Computed values

crystal; space group; functional; remark; result
Y3Mg2Zr2; Cmmm; r²SCAN; -; states at the Fermi level 0.72 per eV per atom
Sr3Pt4As4; Immm; r²SCAN; -; "unscreened plasma energy of free electrons 3.53 eV; least unscreened plasma energy over polarisations 2.44 eV; lowest plasmon 13.38 eV; plasmonic quality −ε1/ε2 at 633 nm 0.30; sunlight absorbed by an opaque piece 48 %; daylight through a 10 nm film 41 %"
EuSb2O4Cl; P4/mmm; r²SCAN; -; "electrons per atom (filled shells, Eu 5d) 1.1; band centre from the valence band top (filled shells, Eu 5d) -3.98 eV; electrons per atom (filled shells, Eu 4f) 6.2; band centre from the valence band top (filled shells, Eu 4f) -1.45 eV; electrons per atom (filled shells, Sb 5s) 1.6; band centre from the valence band top (filled shells, Sb 5s) -6.52 eV"
Sc2SeS; R3m; r²SCAN; -; "absorption of a small sphere in water (400 to 700 nm) 28 μm²/μm³; absorption of a small sphere in water (700 to 1350 nm) 6.6 μm²/μm³"
Ba6In2O; P21/c; r²SCAN; -; "quadrupole coupling size (O) 0.137 MHz; highest NQR line (O) 0.037 MHz"
europium yttrium nickel germanide (EuYNi2Ge4); Amm2, no. 38; r²SCAN; -; "mean Bader charge (Eu) 1.34 e; mean Bader charge (Y) 1.72 e; mean Bader charge (Ni) -0.53 e; mean Bader charge (Ge) -0.50 e"
Rb2TiBr4F2; I4/mmm, no. 139; r2SCAN+rVV10; -; "electron mass (in the ab plane) 1.9 m_e; electron mass (along c) 34 m_e"
chromium palladium arsenide (Cr2Pd8As); Immm, no. 71; r²SCAN; -; "quadrupole coupling size (As) 82.4 MHz; highest NQR line (As) 42.8 MHz"
Nd4N2Se3; C2/c, no. 15; r2SCAN shifted to the HSE06 gap; 4f levels left out; "computed onset above band gap 0.28 eV; onset of direct absorption at 10 per μm 3.24 eV; direct absorption at 589 nm 0.00 per μm; efficiency of an ideal solar cell 0.5 μm thick by direct absorption 12.4 %"
lanthanum rhodium gallium germanide (LaRhGa4Ge2); P4/mmm, no. 123; r²SCAN; -; "quadrupole coupling size (Ge) 3.57 MHz; highest NQR line (Ge) 0.594 MHz"
potassium palladium oxide (K4PdO4); I4/m, no. 87; r²SCAN; -; "states at the Fermi level per eV per atom of its element (Pd 4d) 1.29; states at the Fermi level per eV per atom of its element (O 2p) 0.78"
barium tin telluride (Ba2SnTe4); P21/c, no. 14; r2SCAN+rVV10; -; "mean Bader charge (Ba) 1.44 e; mean Bader charge (Sn) 0.73 e; mean Bader charge (Te) -0.90 e"